First-principles data

| Compound | Space group | Theory | Volume [Å³ per atom] |
|---|---|---|---|
| BeCu2SiSe4 | Pmn21 | r²SCAN | 20 |